According to RPBE//rev-vdW-DF2, CH3CC adsorbed on Al/Rh-terminated RhAl(110) precovered with 15.8 Al per nm² (1.01 nm² cell) (remark: the same calculation in rev-vdW-DF2 missed its lab check on clean surfaces; the surface itself rearranges) has a reaction energy of formation from gaseous CH4 and gaseous H2 of 4.88 eV and an adsorption energy difference from the bare surface (positive if weaker) of 0.48 eV.

According to PBE0-D3(BJ), the gas-phase reaction CH2CCHNH2 → CHCCHNH + H2 (remark: not checked against measurements) has an enthalpy of reaction at 298 K of 150.6 kJ mol⁻¹ and a molar reaction entropy at 298 K, 1 bar of 114 J/(mol K).

At the DFT-PBEsol level, the band of the Ga-O stretch of OH bonded to Ga (the lower in wavenumber of 2 such; one mode per cell) at the reacting site after the step O-H* + AlMe3 → O-AlMe2* + CH4 on amorphous InGaZnO4 with 6.9 OH/nm² (supercell cross-section 1.2 nm²) (remark: not checked against measurements; one small patch, and a learned potential made the glass; the product may have lower forms; rough, from few k-points) shows an IR intensity per cell summed over both in-plane directions of 140 km/mol.

At the r²SCAN+rVV10 level, the reaction AsH2* → AsH* + H* (decomposition of an adsorbed fragment; the group's H moves to a surface Ge atom that is three or more bonds from its site, and its As atom bonds to a surface Ge atom that is two bonds from its site) at the two atoms of one dimer (Ge-AsH2 and Ge-H) on otherwise clean Ge(001)-2×1 (2.56 nm² cell) (remark: other bonds change too; the saddle covers only part of the step) shows a zero-point correction to the activation barrier of -0.10 eV.

At the r²SCAN ΔSCF on r²SCAN+rVV10 geometries level, a surface Ti atom (bonded to 5 N, and to F of the adsorbate; 0.1 Å below the adsorbate-free surface's top heavy atom; one of 2 alike) beside intact adsorbed SiF2 on pristine TiN(100) (adsorbate coverage of 0.86 per nm²) (remark: its lab check passed, but had no case like this) shows a XPS chemical shift of Ti 2p3/2 from the substrate component of 0.15 eV, a Ti 2p3/2 BE shift from the substrate line (initial-state part only) of 0.26 eV and a final-state term of ΔEB(Ti 2p3/2) relative to the substrate peak of -0.11 eV.

According to transition-state theory on HSE06-D3(BJ)//r²SCAN+rVV10, the reaction O-SiH2Me* + H2O → O-SiHMe(OH)* + H2 (co-reactant's ligand exchange; following O-H* + SiH3Me → O-SiH2Me* + H2; the grafted Si is bonded to one O of the surface) on amorphous SiO2 with a surface OH density of 4.1 nm⁻² (slab area 1.45 nm² per cell) (remark: r2SCAN+rVV10 missed its lab check on barriers; one patch of a glass that a learned potential made) has a lg(r/s⁻¹) per vacant site for reaction from the gas phase at 100 °C and 1 Torr of -8.3, a lg(r/s⁻¹) per vacant site for reaction from the gas phase at 200 °C and 1 Torr of -6.5, a lg(r/s⁻¹) per vacant site for reaction from the gas phase at 300 °C and 1 Torr of -5.4, a lg(r/s⁻¹) per vacant site for reaction from the gas phase at 400 °C and 1 Torr of -4.5, a base-10 log of the elementary-step rate constant, in s⁻¹, from the adsorbed initial state at 100 °C of -5.3 and a base-10 log of the elementary-step rate constant, in s⁻¹, from the adsorbed initial state at 200 °C of -1.9.

At the DFT-PBEsol level, H diffusion along the Σ3 (110) twist grain boundary in bcc Mo (remark: the same calculation in r2SCAN missed its lab check) shows a Q = E_f + Em along [1-12] (E_f = 0 if no defect must form) of 0.47 eV, a Q = E_f + Em along [1-1-1] (E_f = 0 if no defect must form) of 0.47 eV, a change in diffusion activation energy from bulk to boundary (direction of lowest activation energy) of 0.30 eV and a lowest grain-boundary diffusion activation energy relative to bulk, including the segregation energy of -0.28 eV.

According to r²SCAN+rVV10//rev-vdW-DF2, Si2H6(ads) → SiH3SiH2(ads) + H(ads) on tetragonal WSi2(112) (Si termination, Si precoverage 14.5 nm⁻²) (cell cross-section 1.24 nm^2) (remark: the same calculation in rev-vdW-DF2 missed its lab check on clean surfaces' barriers; the surface itself rearranges; the layer rearranges into a lower form than its reference; an adsorbed state may be short-lived; the search may have missed a lower arrangement of the layer) has a barrier height from the adsorbed reactant to the transition state of 0.38 eV.

According to TASK, an O vacancy near the interface of amorphous Al2O3 on bixbyite In2O3(001) (7.2 Å into the bixbyite In2O3 from interface 2, at a site bonded to 4 In) (remark: one site in one model; shallow levels aren't counted) has a q_stable (EF = E_VBM of bixbyite In2O3) of 2 e and an equilibrium charge state (EF at the CBM of bixbyite-type In2O3) of 0.00 e.

At the r²SCAN ΔSCF on r²SCAN+rVV10 geometries level, a surface O atom (bonded to H and 3 Y; 0.2 Å above the adsorbate-free surface's top heavy atom) beside reacted HCl (split into Cl (on Y) and H (on O)) on clean Y2O3(111) (bixbyite, space group Ia-3) (adsorbate coverage of 0.52 per nm²) (remark: its lab check passed, but had no case like this; other products may be lower) shows an O 1s binding energy (referenced to the vacuum level of the adsorbate-free surface, calibrated to one measured line) of 536.46 eV, a XPS chemical shift of O 1s from the substrate component of 2.65 eV, an O 1s BE shift from the substrate line (initial-state part only) of 1.26 eV and a final-state term of ΔEB(O 1s) relative to the substrate peak of 1.39 eV.

According to r²SCAN on HSE06 geometries, the Mg_Zn–Ag_Zn center in wurtzite zinc monoxide (P6_3mc) (charge +1, spin 1, about C1 symmetry, nucleus: Mg with 4 O at 1.93 to 1.96 Å, part of the defect, 3.35 Å from the atom with the most spin) (remark: the isotropic part lacks core polarization) has a ²⁵Mg Fermi contact term a_iso of 0.41 MHz and an anisotropic ²⁵Mg hyperfine coupling constant b (A∥ = a + 2b) of -0.08 MHz.

At the r²SCAN on r²SCAN+rVV10 geometries level, intact adsorbed acetylacetone (enol) on partially F-terminated AlN(0001) (three F to every four top Al atoms) (adsorbate coverage of 1.00 per nm²) (remark: the slab has an unscreened polarization field; a bond of the surface opens) shows an adsorbate-induced vacuum level shift relative to the adsorbate-free surface of -0.65 eV.

According to PBEsol ΔSCF on r²SCAN geometries, the Li_Ga–Ge_Ga center in wurtzite gallium mononitride (P6_3mc) (charge -1, atom: Li with 4 N at 2.01 to 2.09 Å, part of the defect) (remark: such values missed their lab check, which had only other elements) has a Li 1s core-level binding energy shift relative to substitutional Li on the Ga site in charge state -2 of 0.50 eV.

According to G0W0@ωB97X-D3(BJ)//ωB97X-D3(BJ), gaseous TeCl(NHtBu) (name: (tert-butylamido)chlorotellurium) (remark: not checked against measurements) has an ionisation energy of occupied level 2, counted from the highest, degenerate levels grouped of 9.6 eV, an ionisation energy of occupied level 3, counted from the highest, degenerate levels grouped of 10.9 eV, an ionisation energy of occupied level 4, counted from the highest, degenerate levels grouped of 11.6 eV, an ionisation energy of occupied level 5, counted from the highest, degenerate levels grouped of 11.9 eV, an ionisation energy of occupied level 6, counted from the highest, degenerate levels grouped of 12.2 eV and an ionisation energy of occupied level 7, counted from the highest, degenerate levels grouped of 12.6 eV.

According to DFT-HSE06, the V_Si–S_C center in 4H-carborundum (hk configuration, Si(h) and C(k) sites, total magnetic moment 1 μ_B for q = +1 and 2 μ_B for q = 0) (remark: the spin is unsure; may be a broken-symmetry spin state) has a mass-weighted displacement ΔQ between charge states +1 and 0 of 0.87 amu^½ Å and a max. atomic displacement, +1/0 of 0.12 Å.

At the PBEsol + Landauer transport level, F at the Σ3 (111)[1-10] symmetric tilt grain boundary in bcc W (solute in interstitial positions, 5.75 per nm² of boundary area) (remark: the same calculation in r2SCAN missed its lab check on pure metals' clean boundaries; the solute changed the boundary's structure; may not be converged) shows a solute-induced increase in specific grain boundary resistance of 0.25 fΩ m², an AR of 1.66 fΩ m², an average reflection probability R of 60.7 % and a Landauer conductance per unit area of 0.3653 ×10¹⁵ S/m².

At the optB88-vdW//rev-vdW-DF2 level, SiH3Cl adsorbed on Si-terminated tetragonal MoSi2(112) precovered with 3.6 (Cp) per nm² (cell cross-section 1.65 nm^2) (remark: the same calculation in rev-vdW-DF2 missed its lab check on clean surfaces; the search may have missed a lower arrangement of the layer) shows an adsorption energy (negative values indicate binding) of -0.40 eV.

According to DFT-r2SCAN, a Ga atom (bonded to 4 O; to 5 O without the defect; 2.59 Å from the defect) at an O vacancy with one H 4.1 Å away (charge +1; as H on metal; the missing O was bonded to 3 Ga; the metals nearest to the vacant site are Ga at 2.2 Å, Ga at 2.6 Å, Ga at 2.9 Å, Ga at 3.1 Å and Ga at 3.1 Å) in amorphous In-Ga-O with In:Ga = 1:5 (remark: such values missed their lab check; a learned potential made the glass) has a ⁷¹Ga QCC (C_Q) of 18.4 MHz and an EFG asymmetry parameter η of 0.71.

According to HSE06 on r²SCAN geometries, a Zn atom (with a share of the trapped electrons; neighbours O at 1.92, 1.98 and 2.34 Å; nearest metal Zn at 2.51 Å; 1.62 Å from the defect) at an O vacancy (charge 0; the missing O was bonded to 2 In and 2 Zn; nearest metals Zn at 1.5 Å, Zn at 1.6 Å, In at 2.3 Å, In at 2.6 Å and Zn at 2.9 Å) in amorphous In-Zn-O with In:Zn = 1:2 (remark: such values missed their lab check; a learned potential made the glass) has a ⁶⁷Zn NMR quadrupolar coupling parameter C_Q of 33.5 MHz and an EFG asymmetry parameter η of 0.38.

At the ωB97M-V/C-PCM//B3LYP-D4 level, the aqueous oxidation of the Ge-H bond of Ge(SiH3)3-H (a SiGe cluster model) by peracetic acid with HF (3 additional explicit water molecules, 1 M preassociated etchant, single-step oxidation) (remark: this method missed its lab check; the change with temperature is unreliable; B3LYP-D4 and ωB97M-V disagree, so the saddle may be misplaced; probably too high, as this functional overestimates saddles with a long O-O bond; ωB97M-V's barriers for Ge and SiGe are far above those from measured etch rates) shows a decadic logarithm of the Eyring–Polanyi rate per bond in s⁻¹ at 80 °C with the pre-formed etchant complex at 1 mol dm⁻³ of -8.9.

According to PBE0-D3(BJ)//ωB97X-D3(BJ), the product complex of the gas-phase ligand exchange Ti(CH3)Cl3 + Al(C2H5)3 → Ti(C2H5)Cl3 + Al(C2H5)2(CH3) (singlet) (remark: not checked against measurements) has an enthalpy minus the summed enthalpies of the isolated reactants, all at 298 K of -49.3 kJ mol⁻¹.

According to ωB97X-D3(BJ), the transition state for the gas-phase protolysis reaction Mo(OH)2Cl2 + H2O → Mo(OH)3Cl + HCl (S = 1 pathway) has a bond-breaking Mo···Cl distance of 2.58 Å, a Mayer bond order of the scissile molybdenum–chlorine bond of 0.51, a bond-breaking H···O distance of 1.34 Å, a Mayer bond order of the scissile hydrogen–oxygen bond of 0.26, a length of the developing molybdenum–oxygen bond of 1.97 Å and a forming-bond Mo-O Mayer BO of 0.70.

At the r²SCAN+rVV10//rev-vdW-DF2 level, CH3NCCH2* → CH3N* + CH2C* on Al-terminated Ni2Al3(10-11) (remark: not checked against measurements) shows an energy change of the surface reaction, each species adsorbed on its own of -0.70 eV.

According to rev-vdW-DF2//r²SCAN+rVV10, the etch reaction CrF3(s) + 2 Hhfac(g) → CrF(hfac)2(g) + 2 HF(g) of CrF3 in its bulk form (R-3c) (remark: only r2SCAN+rVV10 has a lab check's verdict) has a ΔE_overall per atom removed of 1.52 eV.